Computed values

| compound | case | method | remark | electron injection barrier from the gate Fermi level into the oxide conduction band [eV] |
|---|---|---|---|---|
| a stack of amorphous Al2O3 between TaN(001) electrodes with 4.8 more O per nm² | interface 1 | LAK | one small model of the interface; the same calculation in HSE06 failed its lab check | 1.20 |
| a stack of monoclinic HfO2(001) between TaN(001) electrodes | interface 1 | DFT (r2SCAN) | one small model of the interface; the same calculation in HSE06 failed its lab check | 0.65 |
| TiN(001)/amorphous Ta$_{2}$O$_{5}$/TiN(001) structure with its oxygen content raised by 5.2 atoms per nm² | at interface 2 | LAK | one small model of the interface; the same calculation in HSE06 failed its lab check | 1.75 |
| TiN(001)/a-HfO$_{2}$/TiN(001) stack | at interface 1 | LAK | one small model of the interface; the same calculation in HSE06 failed its lab check | 1.04 |
| stack of orthorhombic Hf0.5Zr0.5O2 between TiN(111) electrodes | at interface 2 | DFT-PBEsol | one small model of the interface; the same calculation in HSE06 failed its lab check | 0.43 |
| TiN(001)/a-Al$_{2}$O$_{3}$/TiN(001) stack | at interface 1 | DFT-PBEsol | one small model of the interface; the same calculation in HSE06 failed its lab check | 0.03 |
| a stack of orthorhombic Hf0.5Zr0.5O2 between W(001) electrodes with 6.0 more O per nm² | interface 2 | hybrid DFT (HSE06) | one small model of the interface; this method failed its lab check | 2.10 |
| amorphous Al$_{2}$O$_{3}$ layer between Pt(111) electrodes | at interface 2 | DFT (r2SCAN) | one small model of the interface; the same calculation in HSE06 failed its lab check | 2.13 |